(La, N) co-substituted perovskite CaTiO$_{3}$ (1 La on Ca sites and 1 N on O sites per 8 formula units), lowest-energy configuration found, zero stress, space group P1; PBEsol (remark: not checked against measurements); calculated band gap E$_{g}$: 1.81 eV
the gas-phase dissociation Hf(NMe2)(OEt) → Hf(OEt) + NMe2; B2GP-PLYP-D3(BJ)//ωB97X-D3(BJ) (remark: not checked against measurements); BDE at 0 K: 4.00 eV
SiC [P6$_{3}$mc], Al on C's site at the quadruple Shockley stacking fault (4,4) on (0001), 4H stacking, Zhdanov indices ordered towards the Si face, total charge -1 e; r²SCAN (VASP) (remark: not checked against measurements; uncertain by about 0.01 eV from the potential step across the fault); energy change on moving the guest from a bulk cubic site on its lower-energy side of the polar fault to the site nearest the fault plane (negative if bound): 0.125 eV; energy change on moving the guest from a bulk cubic site on its lower-energy side of the polar fault to the lowest-energy site near the fault (negative if bound): 0.083 eV
GaP, $\mathrm{Y_{Ga}}$ defect, charge state q = 0; HSE06 (remark: from a small supercell, whose images affect the defect strongly); onsite force constant Φ$_{ii}$ of the yttrium atom along any direction: 11.4 eV/Å²
surface-hydroxylated m-ZrO$_{2}$($\bar{1}$11) (4.5 OH_br/nm²), Cl atom (bonded to Zr of the surface; accepting an H bond from O) of reacted Si(nPr)Cl3 (split into C3H7Cl2Si (on O and Zr) and Cl (on Zr)), at a coverage of 0.75/nm²; r²SCAN ΔSCF on r²SCAN+rVV10 geometries (remark: not checked against measurements; other products may be lower); core-level Cl 2p3/2 binding-energy shift (relative to Cl bonded to Si in gaseous Si(nPr)Cl3): -3.84 eV; initial-state part of the Cl 2p3/2 shift (relative to Cl bonded to Si in gaseous Si(nPr)Cl3): -2.33 eV; final-state (screening) part of the Cl 2p3/2 shift (relative to Cl bonded to Si in gaseous Si(nPr)Cl3): -1.51 eV
Si2N2O [Cmc21], vacancy of Si, net spin 1 μB at charge +1 and 0 μB at charge 0; HISS + one-dimensional multiphonon theory with HSE06 coupling (remark: near or past the s-wave limit, so it only shows fast capture; such values missed their lab check badly, and real capture can be far faster); direct multiphonon hole capture cross-section at 300 K, charge state 0: 3.7e-15 cm²
amorphous indium-zinc oxide (5:1 In:Zn), In atom (bonded to 6 O at 2.07 to 2.37 Å), defect-free, melt-quenched sample 2; LAK on r²SCAN geometries (remark: such values missed their lab check, which had only other elements; a learned potential made the glass); ¹¹⁵In nuclear quadrupole coupling constant (C_Q): -162 MHz
InGaZnO$_{4}$ (amorphous, low density, 4.75 g/cm³), O atom (bonded to 2 In and 1 Ga; 3.02 Å from the defect) at interstitial H (charge -1; as H on metal; nearest metals Zn at 1.7 Å, In at 2.1 Å, Zn at 2.9 Å, In at 2.9 Å and Ga at 3.3 Å); HSE06 on r²SCAN geometries (remark: such values missed their lab check; a learned potential made the glass; usually not the lowest form at this charge); ¹⁷O C_Q: 5.62 MHz
CH3CHC adsorbed on Ru(0001); optB88-vdW//rev-vdW-DF2 (remark: the same calculation in rev-vdW-DF2 missed its lab check); formation energy (reference species: CH$_{4}$(g), H$_{2}$(g)): 1.80 eV
ZnO, $\mathrm{Mn_{Zn}}$ defect, charge +2, spin 3/2, about Cs symmetry, nucleus: Zn with 4 O at 1.94 to 2.13 Å, 3.28 Å from the atom with the most spin, mean of 3 alike; DD-PBE0 on HSE06 geometries; ⁶⁷Zn quadrupolar coupling constant C$_{Q}$: 26.9 MHz; net spin within the atom's Voronoi cell: 0.004 electrons
methylated a-SiO$_{2}$ representing SiOCH, with surface densities of 2.8 nm⁻² for Si-CH$_{3}$ and 1.4 nm⁻² for OH, reaction O-H* + MoCl5 → O-MoCl4* + HCl at a full inhibitor layer of bis(dimethylamino)dimethylsilane (bound by SiMe2(NMe2)2 + H* → SiC4H12N* + C2H7N; 0.7 per nm²), lateral cell area 1.45 nm², under 10 Pa of gas; transition-state theory on rev-vdW-DF2//r²SCAN+rVV10 (remark: not checked against measurements; one patch of a glass that a learned potential made; the slab may have a lower form; with estimated vibrations); E$_{A}$ (Arrhenius) for volatile product desorption at 400 °C: 0.15 eV; log10 of the desorption rate constant of the gaseous product in s⁻¹ at 400 °C: 12.7
Hf$_{0.5}$Zr$_{0.5}$O$_{2}$:Ga,F (Pbcn, Ga cation fraction 6.25%, F anion fraction 3.12%), fully relaxed Hf$_{15}$Zr$_{15}$Ga$_{2}$O$_{62}$F$_{2}$ supercell, one special quasi-random structure; r²SCAN+rVV10; V per cation: 36.23 Å3